DFT results

Calculations on substitutional C on the S site in freestanding 1T-HfS2 monolayer with r2SCAN+rVV10 + SOC (remark: such values missed their lab check) yield a (+/2+) CTL above the VBM of -0.10 eV, a (+/2+) CTL below the CBM of 1.66 eV and a vacuum-referenced (+2/+1) charge transition level of -6.74 eV.
With PBEsol on r2SCAN geometries, we obtain for an Mo atom inserted into amorphous Al2O3 (most stable site in each amorphous cell, cell-averaged) (remark: not checked against measurements; a learned potential made the glass; this method may prefer other sites) a (3+/4+) CTL above the VBM of 1.17 eV, a (2+/3+) CTL above the VBM of 2.37 eV, a (+/2+) CTL above the VBM of 2.77 eV and a (0/+) CTL above the VBM of 2.93 eV.
Calculations on In on Sb's site in orthorhombic Sb2Se3 [Pnma] (on the 4c site with 5 Se neighbours at a mean 2.84 Å) with HSE06 hybrid DFT (remark: a charge may not be stable; a lower state may be missing) yield a (2-/0) CTL above the VBM of 1.22 eV and a (2-/0) CTL below the CBM of 0.24 eV.
With r2SCAN with HSE06 band edges + a hydrogenic model with r2SCAN's band mass, we obtain for Na(i) in MgO (remark: a lower state may be missing; the host's gap may be too narrow) a (0/+) CTL above the VBM of 6.49 eV and a (0/+) CTL below the CBM of 0.05 eV.
Calculations on Hg(Si) in α-quartz SiO2 (lowest-energy structure taken separately for each charge) with HSEsol (remark: not checked against measurements) yield a (2-/-) CTL above the VBM of 3.83 eV, a linear pressure coefficient of ε(-1/-2) − E_VBM of -1 meV/GPa and a pressure dependence of the (-1/-2) level depth below EC, d(EC − ET)/dP of 105 meV/GPa.
With HSE06 hybrid DFT, we obtain for As(i) in h-BN (remark: a lower state may be missing; a charge may not be stable; the host's gap may be too narrow; this method missed its lab check) a (2+/3+) CTL above the VBM of 0.17 eV and a (2+/3+) CTL below the CBM of 5.35 eV.
Calculations on an adatom of H on free-standing puckered monolayer GeS with rev-vdW-DF2 (remark: such values missed their lab check) yield a (-/+) CTL above the VBM of 0.94 eV, a (-/+) CTL below the CBM of 0.72 eV and a vacuum-referenced (+1/-1) charge transition level of -4.22 eV.
With HSE06 hybrid DFT, we obtain for Ru on Hf's site in monoclinic HfO2 [P21/c] (remark: less sure for a partly filled d or f shell; the host's gap may be too narrow) a (2-/-) CTL above the VBM of 4.09 eV, a (2-/-) CTL below the CBM of 1.60 eV, a (4-/2-) CTL above the VBM of 5.21 eV and a (4-/2-) CTL below the CBM of 0.47 eV.
With G0W0 from r2SCAN + r2SCAN+rVV10 relaxation energies, we obtain for Sb(Se) in monoclinic As2Se3 [P21/c, No. 14] (occupying 4e with 2 As neighbours at an average 2.45 Å) (remark: not converged with the cell's size; not checked against measurements) a (0/+) CTL above the VBM of 0.61 eV and a (-/0) CTL above the VBM of 1.11 eV.
With HSE06 hybrid DFT, we obtain for the nitrogen-on-oxygen substitutional defect in amorphous indium-gallium-zinc oxide (In:Ga:Zn molar ratio of 10:1:1) (O site with d(O–Zn) = 2.03 Å and d(O–In) = 2.13, 2.16, 2.37 Å in the defect-free cell) (remark: a learned potential made the glass; not checked against measurements, and a related check on crystals missed; one site in one model; includes a lasting rearrangement of the glass) a (-/+) CTL above the VBM of 1.57 eV.
Calculations on interstitial Pd inside the layer in free-standing monolayer 2H-WSe2 with r2SCAN+rVV10 (remark: the same atoms are lower as another defect; such values missed their lab check) yield a (+/2+) CTL above the VBM of -0.40 eV, a (+/2+) CTL below the CBM of 2.10 eV, a vacuum-referenced (+2/+1) charge transition level of -5.74 eV, a (0/+) CTL above the VBM of 0.46 eV, a (0/+) CTL below the CBM of 1.24 eV and a vacuum-referenced (+1/0) charge transition level of -4.88 eV.
Calculations on As(i) in GaP with DD-RSH-CAM (remark: a lower state may be missing; the guest may have taken a host atom's site; this method missed its lab check) yield a (0/+) CTL above the VBM of 1.03 eV and a (0/+) CTL below the CBM of 1.28 eV.
Calculations on As(O) in polar orthorhombic ZrO2 (substitutional site 4a, first coordination shell 3 × Zr and 1 × O, average site-to-neighbour distance 2.23 Å) with r2SCAN with HSE06 band edges (remark: a charge may not be stable; the host's gap may be too narrow; this method missed its lab check) yield a (0/+) CTL above the VBM of 3.14 eV, a (0/+) CTL below the CBM of 2.36 eV, a (-/0) CTL above the VBM of 3.24 eV and a (-/0) CTL below the CBM of 2.26 eV.
Calculations on an extra molybdenum atom in a borosilicate glass with four B to 15 Si atoms (most stable site in each amorphous cell, cell-averaged) with r2SCAN meta-GGA (remark: not checked against measurements; the glass is a bond-switching model; inside a band) yield a (2+/3+) CTL above the VBM of -0.20 eV.
Calculations on Bi_Te point defect in suspended monolayer 2H-MoTe2 with r2SCAN+rVV10 + SOC (remark: such values missed their lab check) yield a (0/+) CTL above the VBM of -0.24 eV, a (0/+) CTL below the CBM of 1.28 eV, a vacuum-referenced (+1/0) charge transition level of -5.19 eV, a (-/0) CTL above the VBM of 0.39 eV, a (-/0) CTL below the CBM of 0.65 eV and a vacuum-referenced (0/-1) charge transition level of -4.56 eV.
With DD-RSH-CAM, we obtain for W(Al) in ordered Sc0.125Al0.875N [Cm, No. 8] (alloy with ordered site occupancy, 2a crystallographic site with 4 adjacent nitrogen atoms, 1.91 Å away on average) (remark: spin-orbit coupling matters here, and is left out; less sure for a partly filled d or f shell) a (2+/3+) CTL above the VBM of 2.14 eV, a (2+/3+) CTL below the CBM of 3.88 eV, a (+/2+) CTL above the VBM of 2.87 eV, a (+/2+) CTL below the CBM of 3.14 eV, a (0/+) CTL above the VBM of 4.22 eV and a (0/+) CTL below the CBM of 1.79 eV.
With DD-RSH-CAM, we obtain for Ti(i) in α-Al2O3 (remark: a lower state may be missing; less sure for a partly filled d or f shell; the host's gap may be too wide; this method missed its lab check) a (+/2+) CTL above the VBM of 7.25 eV, a (+/2+) CTL below the CBM of 2.73 eV, a (0/+) CTL above the VBM of 8.50 eV and a (0/+) CTL below the CBM of 1.48 eV.
With HSE06 hybrid DFT, we obtain for Al(i) in 4H-SiC [P63mc, No. 186] (remark: a lower state may be missing; may be too deep; a charge may not be stable; the host's gap may be too narrow; a less sure level; this method missed its lab check) a (2+/3+) CTL above the VBM of 2.32 eV, a (2+/3+) CTL below the CBM of 0.82 eV, a (+/2+) CTL above the VBM of 2.33 eV and a (+/2+) CTL below the CBM of 0.81 eV.
Calculations on Sn(Te) in ZnTe with G0W0 from r2SCAN + r2SCAN+rVV10 relaxation energies (remark: spin-orbit coupling matters here, and is left out; not converged with the cell's size; not checked against measurements) yield a (2-/-) CTL above the VBM of 1.65 eV.
Calculations on a vacancy of P beside a vacancy of P across the layer in free-standing monolayer phosphorene with dielectric-dependent range-separated hybrid r2SCAN (remark: such values missed their lab check) yield a (-/0) CTL above the VBM of 1.95 eV, a (-/0) CTL below the CBM of 0.20 eV and a vacuum-referenced (0/-1) charge transition level of -3.81 eV.
Calculations on Vac(Si) in hafnon (HfSiO4) (total magnetic moment 3 μB for q = +1 and 2 μB for q = 0) with DD-r2SCAN (remark: the same atoms are lower as another defect; the spin is unsure) yield a (0/+) CTL above the VBM of 2.47 eV and a (0/+) CTL below the CBM of 6.11 eV.
Calculations on Au adatom on free-standing monolayer 2H-MoSe2 with HSE06 hybrid DFT (remark: such values missed their lab check) yield a (0/+) CTL above the VBM of 0.38 eV, a (0/+) CTL below the CBM of 1.60 eV, a vacuum-referenced (+1/0) charge transition level of -5.35 eV, a (-/0) CTL above the VBM of 1.71 eV, a (-/0) CTL below the CBM of 0.26 eV and a vacuum-referenced (0/-1) charge transition level of -4.01 eV.
With r2SCAN+rVV10 with HSE06 band edges, we obtain for I(S) in molybdenite (MoS2) [P63/mmc, No. 194] (remark: this method missed its lab check) a (0/+) CTL above the VBM of 1.06 eV, a (0/+) CTL below the CBM of 0.42 eV, a (-/0) CTL above the VBM of 1.35 eV and a (-/0) CTL below the CBM of 0.13 eV.
Calculations on O adatom on freestanding monolayer 1T-SnSe2 with HSE06 hybrid DFT (remark: the defect holds the carrier little better than the perfect sheet does; the same atoms are lower as another defect; one charge is never the lowest in HSE06 (negative U); such values missed their lab check) yield a (0/+) CTL above the VBM of -0.03 eV, a (0/+) CTL below the CBM of 1.55 eV and a vacuum-referenced (+1/0) charge transition level of -6.61 eV.
Experiment gives CdS (P63mc) a defect level above the valence band of 600 meV (for P, acceptor, deeper of two levels) and a defect level above the valence band of 0.78 eV (for P, deep acceptor, substitutional). Calculations on P(S) in zinc-blende CdS with r2SCAN with HSE06 band edges + a polaron self-interaction correction (remark: may be too deep; this method missed its lab check) yield a (-/0) CTL above the VBM of 0.97 eV and a (-/0) CTL below the CBM of 1.14 eV.
Calculations on an Al atom inserted into amorphous Na2Si2O5 (most stable site in each amorphous cell, cell-averaged) with r2SCAN+rVV10 on r2SCAN geometries (remark: not checked against measurements; a learned potential made the glass; charge or spin leaves the guest in some cells) yield a (0/+) CTL above the VBM of 3.89 eV.
Calculations on As(Se) in ordered ZnSe0.25S0.75 [P-43m, No. 215] (ordered alloy) with DD-RSH-CAM (remark: this method missed its lab check) yield a (0/+) CTL above the VBM of 0.84 eV, a (0/+) CTL below the CBM of 2.86 eV, a (-/0) CTL above the VBM of 1.35 eV and a (-/0) CTL below the CBM of 2.35 eV.
As measured, Ge (Fd-3m) has a defect level above the valence band of 0.15 eV (for Au, acceptor, Au- ion) and a defect level below the conduction band of 0.2 eV (for Au, acceptor). With HSE06 hybrid DFT, we obtain for Au(Ge) in Ge (total magnetic moment 1 μB for q = 0 and 0 μB for q = -1) (remark: the spin is unsure) a (-/0) CTL above the VBM of 0.22 eV and a (-/0) CTL below the CBM of 0.57 eV.
With HSE06 hybrid DFT, we obtain for Mn on Sn's site in rutile SnO2 [P42/mnm] (in its lowest form at each charge) (remark: not checked against measurements) a (-/0) CTL above the VBM of 2.42 eV, a linear pressure coefficient of ε(0/-1) − E_VBM of 40 meV/GPa and a pressure dependence of the (0/-1) level depth below EC, d(EC − ET)/dP of 15 meV/GPa.
Calculations on Ni(C) in cubic diamond (C) (total magnetic moment 0 μB for q = +2 and 1 μB for q = +1) with HISS (remark: this method missed its lab check) yield a (+/2+) CTL above the VBM of 0.32 eV and a (+/2+) CTL below the CBM of 5.69 eV.
Calculations on a single-atom Al adsorbate on free-standing penta-PdSe2 monolayer with dielectric-dependent range-separated hybrid r2SCAN (remark: such values missed their lab check) yield a (0/+) CTL above the VBM of 1.11 eV, a (0/+) CTL below the CBM of 1.69 eV, a vacuum-referenced (+1/0) charge transition level of -5.18 eV, a (-/0) CTL above the VBM of 1.67 eV, a (-/0) CTL below the CBM of 1.13 eV and a vacuum-referenced (0/-1) charge transition level of -4.63 eV.
Calculations on B(i) in GaSb with DD-RSH-CAM (remark: an unsure finite-size correction; a lower state may be missing; the guest may have taken a host atom's site; spin-orbit coupling matters here, and is left out; this method missed its lab check) yield a (-/+) CTL above the VBM of 0.64 eV and a (-/+) CTL below the CBM of 0.38 eV.